DFT results

Formula & Case & Method & Remark & Result \\
\hline
a polycrystalline hcp Ru interconnect line with a 0.5 nm nonconducting liner & trench twice as deep as wide, 295 K, diffuse walls, grains as long as the conductor is wide & LAK + a Boltzmann-Landauer line model & not checked against measurements; some of the line model's inputs missed their lab checks; the functionals differ widely on the bulk resistivity; the grain boundaries' resistance may not be converged & resistance per length, 8 nm wide trench 2200 Ω/μm; resistance per length, 10 nm wide trench 1160 Ω/μm; resistance per length, 15 nm wide trench 389 Ω/μm; resistance per length, 20 nm wide trench 187 Ω/μm; resistance per length, 50 nm wide trench 21.5 Ω/μm \\
polycrystalline fcc Al interconnect line with a 1 nm nonconducting liner & trench twice as deep as wide, 295 K, diffuse walls, grain length a third of the conductor's width & LAK + a Boltzmann-Landauer line model & not checked against measurements; some of the line model's inputs missed their lab checks & resistance per length, 12 nm wide trench 780 Ω/μm \\
a polycrystalline C54 TiSi2 interconnect line with a 2 nm nonconducting liner & trench twice as deep as wide, 295 K, diffuse walls, grains as long as the conductor is wide & r2SCAN + a Boltzmann-Landauer line model & not checked against measurements; some of the line model's inputs missed their lab checks & resistance per length, 10 nm wide trench 5440 Ω/μm; resistance per length, 15 nm wide trench 1210 Ω/μm; resistance per length, 20 nm wide trench 480 Ω/μm; resistance per length, 50 nm wide trench 38.3 Ω/μm \\
polycrystalline fcc Au interconnect line with a 2 nm nonconducting liner & trench twice as deep as wide, 295 K, diffuse walls, grains as long as the conductor is wide & PBEsol with spin–orbit coupling + a Boltzmann-Landauer line model & not checked against measurements; some of the line model's inputs missed their lab checks; the grain boundaries' resistance may not be converged; the grain boundaries' resistance may depend on the cell & resistance per length, 10 nm wide trench 1510 Ω/μm; resistance per length, 15 nm wide trench 339 Ω/μm; resistance per length, 20 nm wide trench 134 Ω/μm; resistance per length, 50 nm wide trench 10.3 Ω/μm \\
polycrystalline bcc W interconnect line with a 1 nm nonconducting liner & trench twice as deep as wide, 295 K, diffuse walls, no grain boundaries & r2SCAN + a Boltzmann-Landauer line model & not checked against measurements; some of the line model's inputs missed their lab checks & resistance per length, 12 nm wide trench 481 Ω/μm \\
polycrystalline CsCl-type NiAl interconnect line with a 1 nm nonconducting liner & trench twice as deep as wide, 295 K, diffuse walls, grain length a third of the conductor's width & r2SCAN + a Boltzmann-Landauer line model & not checked against measurements; some of the line model's inputs missed their lab checks; the grain boundaries' resistance may not be converged; the grain boundaries' resistance may depend on the cell & resistance per length, 12 nm wide trench 1460 Ω/μm \\
polycrystalline fcc Cu interconnect line with no liner & trench twice as deep as wide, 295 K, diffuse walls, grains as long as the conductor is wide & LAK + a Boltzmann-Landauer line model & not checked against measurements; some of the line model's inputs missed their lab checks; the grain boundaries' resistance may not be converged; the grain boundaries' resistance may depend on the cell & resistance per length, 8 nm wide trench 818 Ω/μm; resistance per length, 10 nm wide trench 437 Ω/μm; resistance per length, 15 nm wide trench 143 Ω/μm; resistance per length, 20 nm wide trench 65.9 Ω/μm; resistance per length, 50 nm wide trench 6.32 Ω/μm \\
polycrystalline CsCl-type IrAl interconnect line with a 0.5 nm nonconducting liner & trench twice as deep as wide, 295 K, diffuse walls, grains as long as the conductor is wide & PBEsol with spin–orbit coupling + a Boltzmann-Landauer line model & not checked against measurements; some of the line model's inputs missed their lab checks; the functionals differ widely on the bulk resistivity; the grain boundaries' resistance may not be converged & resistance per length, 8 nm wide trench 14100 Ω/μm; resistance per length, 10 nm wide trench 6890 Ω/μm; resistance per length, 15 nm wide trench 1940 Ω/μm; resistance per length, 20 nm wide trench 810 Ω/μm; resistance per length, 50 nm wide trench 55.0 Ω/μm \\